Calculated properties

r²SCAN+rVV10 run on pyrrole adsorbed on amorphous HfO2 with 6.7 OH per nm², coverage 0.84 per nm², intact (remark: one small patch, and a learned potential made the glass) finished: net Bader charge on the adsorbate = 0.04 e, vacuum level shift on adsorption = -0.16 eV
r²SCAN+rVV10 run on N2H4 adsorbed on fluorinated wurtzite ZnO(10-10), with 11.9 F per nm², coverage 0.75 per nm², intact (remark: the surface is metastable, as it has a lower form; a bond of the surface opens) finished: net Bader charge on the adsorbate = 0.25 e, vacuum level shift on adsorption = -1.03 eV
rev-vdW-DF2 run on CHCHCHCCHCHO adsorbed on Ir(111) finished: net Bader charge on the adsorbate = -0.69 e, work function change on adsorption (one adsorbate per 1.03 nm²) = -1.21 eV, highest harmonic wavenumber of the adsorbate = 2992 cm-1
r²SCAN+rVV10 run on HCl on the GaN(10-10) surface, terminated by F on the outermost Ga and H on the outermost N, one per atom, undissociated, 1.01 molecules/nm² (remark: at best metastable, as a reacted form is lower in r2SCAN+rVV10) finished: net Bader charge on the adsorbate = 0.03 e, vacuum level shift on adsorption = -0.05 eV